Computed values

compound & symmetry & case & theory & formation enthalpy [eV/atom] & observed \\
\hline
TiCo$_{4}$Be$_{3}$ & P4/mmm & - & r2SCAN meta-GGA & -0.25 & - \\
Ag4Hg3ZnAu4O16 & P-4 & - & r2SCAN+rVV10 & -0.34 & - \\
Fe7O12 & R3 & - & r2SCAN meta-GGA & -1.49 & - \\
Be3In2Te4 & I-4m2 & no spin & r2SCAN meta-GGA & -0.35 & - \\
Mn$_{2}$HF$_{3}$ & P2$_{1}$/c & - & r2SCAN meta-GGA & -2.13 & - \\
La$_{3}$Cu$_{3}$Bi$_{4}$ & I-43d & - & r2SCAN meta-GGA & -0.77 & - \\
CaYCu$_{2}$O$_{4}$ & I4/mmm & - & r2SCAN meta-GGA & -2.17 & - \\
MnZn$_{3}$ & P6$_{3}$/mmc & - & r2SCAN meta-GGA & -0.10 & - \\
Hf3Se & Cmcm & - & r2SCAN meta-GGA & -0.64 & - \\
Pt$_{3}$AsTe & R-3m & - & r2SCAN+D4 & -0.28 & - \\
In2Al3As5 & Imm2 & - & r2SCANh & -0.55 & - \\
Ni$_{3}$Ga$_{2}$Ge & P-6m2 & - & DFT (PBEsol) & -0.42 & - \\
Li$_{4}$C$_{4}$Bi & P-3m1 & - & r2SCAN meta-GGA & -0.23 & - \\
ZrNb$_{5}$ & P4/mmm & - & r2SCAN meta-GGA & 0.04 & - \\
AcB$_{4}$ & P4/mbm & - & r2SCAN meta-GGA & -0.48 & - \\
AgCuCdSiTe$_{4}$ & I-4 & - & r2SCAN+rVV10 & -0.19 & - \\
Ru$_{2}$OsGa$_{3}$Al$_{3}$ & P4/nmm & - & r2SCAN meta-GGA & -0.51 & - \\
(S12)(CO2) & C2/m & - & HSE06+D3 & -0.24 & - \\
Mg3CdPo4 & Pmn21 & - & r2SCAN+rVV10 & -0.62 & - \\
AlV6S12 & Imm2 & - & r2SCAN meta-GGA & -1.16 & - \\
Rb4Zn9Sb14 & P23 & - & HSE06 hybrid DFT & -0.23 & - \\
ScRu$_{2}$Ge$_{2}$ & I4/mmm & - & r2SCAN meta-GGA & -0.54 & - \\
rutile ZnF$_{2}$ & - & - & r2SCAN meta-GGA & -2.59 & formation enthalpy -764.4 kJ/mol (298 K, fluorine bomb calorimetry) \\
Sr$_{2}$Ag$_{2}$Hg$_{2}$Nb$_{3}$O$_{10}$ & Cmmm & - & r2SCAN+rVV10 & -2.39 & - \\